Simulation summary

crystal; space group; case; theory; remark; hole mass (harmonic mean over directions) [m_e]
Cs₂NiIClBr₂; Pm; -; r2SCAN+rVV10; doubtful; 9.116
V₂MoO₈; P1; P1-ordered; DFT-PBEsol; -; 1.965